Q: What does SevenNet-0 (machine-learned potential) give for Sc2ZnGeO6 (R-3)?
A: The B0 is 139 GPa.

Task: estimate the LDA result for K2AsOF5 (I4mm).
Answer: formation enthalpy -2.49 eV per atom

Q: What does revTPSS give for VSeBr (P21/m) (P = 6 GPa)?
A: The largest on-site spin moment is 1.901 μB.

Task: estimate the WC result for ordered Sr0.75Ca0.25Br2 (I4/mmm) (remark: without LO-TO splitting).
Answer: ω_max(Γ) 168 1/cm

Q: What does HSE03 give for Hf4ZrS9Te (P3m1)?
A: The density of states within about 0.4 eV of the Fermi energy is 0.162 states/eV per atom.

Task: estimate the SevenNet-l3i5 (machine-learned potential) result for Mg2Pt3Si (R-3m).
Answer: Hill-averaged shear modulus GH 47.89 GPa, Young's modulus (Voigt–Reuss–Hill average) 129.8 GPa, single-crystal elastic constant C11 221.6 GPa, single-crystal elastic constant C12 120.9 GPa, single-crystal elastic constant C13 98.13 GPa and single-crystal elastic constant C33 275.0 GPa

Task: estimate the PET-MAD-S 1.6 (machine-learned potential) result for Ca2Sn2SiP (P4mm).
Answer: cell volume per atom 26.6 Å3/atom

Task: estimate the HLE17 result for Ac2SeSBr2 (P-4m2) ((001) plane strained biaxially by +1.5%).
Answer: computed lowest direct band-gap energy E_dir 3.982 eV

Task: estimate the HSE result for Sr4As2BrI (R-3m).
Answer: computed lowest direct band-gap energy E_dir 2.247 eV

Q: What does GGA-PBEsol give for Zn2Hf2SO5 (P1)?
A: The Hill-averaged shear modulus GH is 61.24 GPa, the Young's modulus (Voigt–Reuss–Hill average) is 163.9 GPa, the frequency of the highest optical mode at Γ in the computed cell is 715.1 1/cm, the E_mix (ref. ZnHfO3 and ZnHfS3, both R3c) is 27.31 meV per atom, the Poisson's ratio (Hill) is 0.338 and the polycrystalline longitudinal sound velocity is 5.670 km s⁻¹.

Task: estimate the rMS-RPBEl result for Sc5Co4Ni (P4/mmm) (+2.4% strain along the [100] axis, no transverse cell relaxation).
Answer: density of states within about 0.2 eV of the Fermi energy 0.445 states/eV per atom, spin polarization ratio near the Fermi energy 25.81 % and largest on-site spin moment 1.047 μB

Task: estimate the GGA-PBEsol result for MgHfAg4 (Cmmm) (P = 1.5 GPa).
Answer: cell volume per atom 17.3 Å3/atom

Q: What does LDA give for SrZnSi2N4 (I-4)?
A: The computed lowest direct band-gap energy E_dir is 2.004 eV.

Task: estimate the r²SCAN result for chalcopyrite CdGeAs2 (-1.5% axial strain in the [110] direction).
Answer: mean transverse strain ε_trans 0.449 %

In the lab, unstrained ZrC (Fm-3m) shows a zone-centre TO phonon of 13 THz (zone-centre optical mode, TO and LO not distinguished).
Q: What does GGA-PBEsol give for rock-salt ZrC (Fm-3m) (+1% axial strain in the [111] direction) (remark: without LO-TO splitting)?
A: The ω_max(Γ) is 443 1/cm.

Task: estimate the MACE-MPA-0 (machine-learned potential) result for In4Al3P2Sb5 (R3m).
Answer: single-crystal elastic constant C44 17.08 GPa, Poisson's ratio (Hill) 0.320, Vickers hardness predicted by an empirical model 2.970 GPa, polycrystalline longitudinal sound velocity 3.961 km s⁻¹, aggregate shear-wave velocity VS 2.039 km s⁻¹ and elastic-constant Debye temperature TD 217.9 K

Task: estimate the M06-SX result for GaBP2 (P3m1) (-1% axial strain in the [1-100] direction).
Answer: computed lowest direct band-gap energy E_dir 1.888 eV

Task: estimate the LDA result for In3Al5P6As2 (R3m) (remark: doubtful: it includes the strain energy of another functional's geometry).
Answer: formation enthalpy -0.40 eV per atom

Task: estimate the optB86b-vdW result for Sc4TiVPd6 (C2/m) (remark: doubtful: it includes the strain energy of another functional's geometry).
Answer: formation enthalpy -0.67 eV per atom

Q: What does HISS give for wolframite-type InTaO4 (+1% axial strain in the [010] direction)?
A: The computed lowest direct band-gap energy E_dir is 6.420 eV.

Q: What does vdW-DF2 give for In2AlGaSe4 (C2) (on the lattice of In2AlGaS4) (remark: doubtful: this method may have relaxed the cell to another structure than the given one)?
A: The computed energy gap is 0.71 eV.

Task: estimate the GGA-PBEsol result for Be2HF3 (C2).
Answer: static εr 3.3

Q: What does r²SCAN give for NaInBr4 (I-4)?
A: The formation enthalpy is -1.36 eV per atom.

Q: What does rVV10 give for In2Te5 (C2/m) (remark: doubtful)?
A: The hole effective mass mh* harmonically averaged over directions is 0.512 m_0.

Task: estimate the GGA-PBEsol result for NaLi5H4At2 (C222).
Answer: formation enthalpy -0.59 eV per atom

Q: What does HSE give for NaCdP (F-43m)?
A: The me* is 0.07 m_0.

Q: What does r²SCAN give for LaIn2BiTe4 (P2/m)?
A: The a-axis lattice constant is 7.973 Å, the length of lattice vector b is 4.591 Å, the unit-cell edge length c is 8.277 Å, the crystal density is 6.294 g/cm^3, the ⟨dNN⟩ is 3.252 Å and the lattice angle β of the conventional cell is 108.7 °.

Q: What does AM05 give for ZrSH2 (R3m)?
A: The cell volume per atom is 11.0 Å3/atom.

Task: estimate the GGA-PBEsol result for Ba2Zn2SiSn (P-6m2).
Answer: single-crystal elastic constant C33 62.56 GPa, single-crystal elastic constant C44 28.60 GPa, direction-averaged Drude plasma frequency 2.250 eV, in-plane Drude plasma frequency 2.626 eV, ωp ∥ c 1.178 eV and direction-averaged ρλ 46.86 10⁻¹⁶ Ω m²

In experiments on CdS (F-43m), the band gap is 2.42 eV (sphalerite, 298 K).
Task: estimate the DD-PBE0 result for zinc-blende CdS.
Answer: computed lowest direct band-gap energy E_dir 2.100 eV

Task: estimate the GGA-PBEsol result for ZrCdAg2 (I-4m2).
Answer: formation enthalpy -0.08 eV per atom

Q: What does r²SCAN give for Ba2SrCaC4O12 (Pm)?
A: The static εr is 8.7.